DFT results

At the DFT-PBEsol level, VMo2C2 [R-3m] shows an incompressibility of 300 GPa. According to DFT-r2SCAN, MgWO3 [P-1, #2] has an incompressibility of 185 GPa. At the r2SCAN+rVV10 level, 2H-WS2 shows a total magnetic moment per atom of 0.00 μB per atom. According to DFT-r2SCAN, Ca3AgCoFe3O12 [R3, #146] has a mass density of 5.20 g/cm3, a decomposition energy ΔE_d (compound minus competing phases) of 86 meV atom⁻¹, a cohesive energy of 4.92 eV/atom and a D(E_F) of 0.18 per eV per atom. According to r2SCAN+rVV10, La2RuZn2Si3 [Amm2, #38] has a computed band gap E_g of 0.00 eV. According to r2SCAN+rVV10, VOSe [P1] has a volume per atom of 15.8 Å³ per atom. According to DFT-r2SCAN, GaHf2O4 [Pmn21, #31] has a mass density of 8.62 g/cm3, a decomposition energy ΔE_d (compound minus competing phases) of 98 meV atom⁻¹, a cohesive energy of 7.01 eV/atom and a D(E_F) of 0.05 per eV per atom. At the r2SCAN+rVV10 level, MnTi2Se6 [P-31m, #162] (remark: the magnetic order is undecided) shows a largest atomic magnetic moment of 3.17 μ_B, a magnetization of 0.18 T, a spin polarization ratio at the Fermi energy (absolute value) of 36 % and an energetic preference for ferromagnetism over the lowest-lying alternative ordering of 1 meV per magnetic atom. At the r2SCAN+rVV10 level, CrTe [P4/nmm] shows a mass density of 5.74 g/cm3, a decomposition energy ΔE_d (compound minus competing phases) of 238 meV atom⁻¹, a cohesive energy of 3.26 eV/atom and a D(E_F) of 0.60 per eV per atom. At the DFT-r2SCAN level, Ti3MnFe2N [Fd-3m, #227] shows a total magnetic moment per atom of 0.53 μB per atom. According to DFT-r2SCAN, Ca3Zn2S5 [Pnma] has a formation energy per atom of -1.80 eV/atom. At the DFT-r2SCAN level, ScGaHfO5 [I4/mmm, #139] shows a volume per atom of 13.3 Å³ per atom.